Crystal & Space group & Method & c_V(298 K) [J/(g K)] \\
\hline
NdOCl & P4/nmm & r²SCAN & 0.334 \\
Sr2GeO4 & P21/c & r²SCAN & 0.449 \\
MnTl2CsCl5 & I4/mcm & r²SCAN+U+rVV10 & 0.280 \\